* V_As near the interface of coherently strained In0.5Ga0.5P on GaAs(001), 7.7 Å into the GaAs from interface 1, site bonded to 4 Ga: DFT-HSE06 (remark: one site in one model) total spin moment in charge state +1 0.00 μB, minimum gallium–gallium separation across the vacancy in the +1 charge state 2.96 Å
* Si(111), with one OH on each top Si atom, ordered monolayer of the aminosilane C10H17NSi (O-H* + R-SiMe2(NMe2) → O-SiMe2R* + HNMe2, R = phenyl), surface density 2.61 molecules per nm², 2 in each cell: r2SCAN+rVV10 on rev-vdW-DF2 geometries (remark: this kind of calculation missed its lab check; such changes were mostly too negative) WF shift vs. uncoated substrate (flat-band vacuum-level step) -0.09 eV
* MgZn7Se8 [F-43m, #216], W interstitial, ordered phase of the alloy: DD-RSH-CAM minimum W–Se interatomic distance in charge state +3 2.69 Å, minimum W–Zn interatomic distance in charge state +2 2.64 Å, minimum W–Zn interatomic distance in charge state +1 2.61 Å, minimum W–Zn interatomic distance in charge state 0 2.60 Å
* wurtzite AlN [P63mc], W on Al's site, charge -1, spin 2, about Cs symmetry, nucleus: W with 4 N at 2.03 to 2.17 Å, part of the defect and with the most spin: DFT-HSE06 (remark: sensitive to the k-mesh) N↑ − N↓ in the atom's Voronoi cell 2.496 electrons, atomic s spin population ρ_s (PAW sphere) 0.201 electrons, p-orbital spin population in the atom's PAW sphere 0.024 electrons, d-orbital spin population in the atom's PAW sphere 1.993 electrons, f-electron spin density integrated over the atomic PAW sphere 0.003 electrons
* near-interface O interstitial at Al2O3 on GaN(0001), 3.8 Å into the amorphous Al2O3 from interface 1, the Ga face, (0001), of GaN against Al2O3, bonded to 2 Al + 1 O at charge 0, bonded to 3 Al at charge -2, Fermi level at the VBM of GaN, against O2 molecules: DFT-HSE06 (remark: one site in one model; not checked against measurements) formation energy for a defect charge of 0 0.64 eV, formation energy for a defect charge of -1 1.99 eV, formation energy for a defect charge of -2 2.88 eV
* baddeleyite-type HfO2, Se substitutional on O, charge +1, spin 1/2, on the O site with 3 Hf at a mean 2.08 Å, about C1 symmetry, nucleus: O with 3 Hf at 2.05 to 2.25 Å, 2.44 Å from the atom with the most spin: DD-PBE0 on HSE06 geometries (remark: this charge is never the stable one) ¹⁷O hyperfine coupling (A_xx + A_yy + A_zz)/3 -42.7 MHz, axial component of the ¹⁷O hyperfine tensor, (A∥ − A_iso)/2 -35.0 MHz, ¹⁷O C_Q -1.86 MHz, N↑ − N↓ in the atom's Voronoi cell 0.209 electrons
* TiC [Fm-3m, #225], Sn substitutional on C, Δμ_i ≤ 0 and vacancy E_f ≥ 0 as the only bounds on the rich limits, no limits from other compounds: optB86b-vdW on r2SCAN geometries (remark: not checked against measurements) solution energy of Sn under Ti-rich conditions, relative to bulk Sn 5.65 eV, solution energy of Sn under C-rich conditions, relative to bulk Sn 6.51 eV
* SiH4* → SiH3* + H* over Si-terminated Mo3Si(110) in the presence of 3.7 N(CH3)2 per nm², 1.35 nm² of surface per periodic cell: r2SCAN+rVV10//rev-vdW-DF2 (remark: the same calculation in rev-vdW-DF2 missed its lab check on clean surfaces' barriers; the layer rearranges into a higher form than its reference, and a lower one may exist; the search may have missed a lower arrangement of the layer) intrinsic activation energy of the surface step, from the adsorbed reactant 0.46 eV, E_a of the reverse step, with the products adsorbed apart as the reference 0.17 eV, transition-state energy referenced to the vapour-phase reactant -0.74 eV, transition-state energy relative to that on the clean surface, both referenced to the gas phase 0.54 eV
* indium zinc oxide (amorphous, 1 In per 5 Zn), O atom (bonded to 2 In and 2 Zn; 3.65 Å from the defect) at an O vacancy holding two H (charge +2; as one H on metal and a hydroxyl; the missing O was bonded to 4 Zn; nearest metals Zn at 1.9 Å, Zn at 2.0 Å, Zn at 2.2 Å, Zn at 2.4 Å and Zn at 2.7 Å): HSE06 on r2SCAN geometries (remark: such values missed their lab check; a learned potential made the glass) oxygen-17 quadrupolar coupling C_Q 1.91 MHz
* the reaction Si2Cl6* → 2 SiCl3* on Si-terminated NbSi2(10-12) precovered with 6.5 CH3 per nm², 1.53 nm² cell: harmonic transition-state theory on rev-vdW-DF2 (remark: this method missed its lab check on clean surfaces' barriers; the surface itself rearranges; the layer rearranges into a higher form than its reference, and a lower one may exist; may include a further rebuilding of the surface; may be too fast, as any rise to the separated fragments isn't counted; further bonds break past the saddle) log10 k_f(200 °C) in s⁻¹ -6.2, log10 k_f(300 °C) in s⁻¹ -2.9, log10 k_f(400 °C) in s⁻¹ -0.7
* two-dimensional PbSe monolayer with the SnS-type lattice, geometry optimization started from a polar phase: DFT (LDA) (remark: not checked against measurements; it has no polar well) E_VBM − E_vac (top side) -4.526 eV, CB edge position vs. top vacuum level -3.469 eV
* Si_Ti in a stack of (010)-oriented m-HfO2 between (001)-oriented TiN electrodes with an O excess of 7.5 nm⁻², interface 1, first electrode layer from the oxide, 5 nitrogen and 1 oxygen neighbours, N = 9.4×10¹³ cm⁻²: LAK (remark: one site in one model; not checked against measurements) formation energy with the Fermi level aligned to that of the electrode, using Si and hcp Ti as reference states 2.96 eV
* H-terminated InN(000-1), reaction Al(CH3)3(g) + H* → Al(CH3)2* + CH4(g) (exchange with a surface group; the molecule's C atom bonds to the surface group's H atom, and the rest of the molecule stays on the surface) at a surface N atom, 75% H coverage of the top-layer atoms, lateral cell area 1.30 nm²: HSE06-D3(BJ)//r2SCAN+rVV10 (remark: not checked against measurements) adsorption energy before reaction (negative if bound) -2.62 eV, energy change on going from the separated reactants to the separated products -1.26 eV, reaction energy from separated reactants to adsorbed products, before desorption -1.50 eV, desorption energy of the volatile product 0.24 eV
* hexagonal La2O3 [P-3m1, #164], pair made of an Y substitutional on La and an Y substitutional on La, most favourable atomic arrangement for each defect charge: DFT-r2SCAN (remark: not checked against measurements) relaxation volume of the defect with charge 0 -14.2 Å3, slope of the defect formation energy versus biaxial strain in the (001) plane (tensile positive) for charge state 0 142 meV/%, strain sensitivity of the defect formation energy under [100] uniaxial tensile stress, signed minimum over orientations (q = 0) 27 meV/%, strain derivative of the defect formation energy for uniaxial stress along [100] (tensile strain positive), charge state 0, maximum over defect orientations 28 meV/%
* reaction chd* → cyclo[CH2CHCHCHCHCH]* + H* on Mo(110) precovered with 1.7 PhEt per nm², 1.75 nm² cell, PhEt: ethylbenzene, chd: 1,3-cyclohexadiene: harmonic transition-state theory on r2SCAN+rVV10//rev-vdW-DF2 (remark: the same calculation in rev-vdW-DF2 missed its lab check on clean surfaces' barriers; the layer rearranges into a higher form than its reference, and a lower one may exist; the search may have missed a lower arrangement of the layer; any barrier to entering the layer is left out; may be too fast, as any rise to the separated fragments isn't counted) base-10 logarithm of the reaction probability per incident gas molecule at 300 °C, if not blocked by the layer 0.0
* perovskite BaZrO3 with 2 La for Ba and 1 Ba vacancy in 8 formula units, lowest arrangement found, stress-free, space group Pm, pseudocubic axes a ≤ b ≤ c, single domain at 0 K and fixed strain: DFT (LDA) (remark: not checked against measurements; the cell is polar, so this may be a frozen ferroelectric's response) secant permittivity along a between ±1 MV/cm 52.4, induced polarization along the a axis at 1 MV/cm for the stiffer field polarity 4.16 μC cm⁻², W_st (1 MV/cm, E ∥ a, stiffer sense) 2.04 J/cm³, induced dipole moment per unit volume along a at 1 MV/cm (softer bias polarity) 4.93 μC cm⁻², energy-storage density W at E = 1 MV/cm (E ∥ a, softer sense) 2.55 J/cm³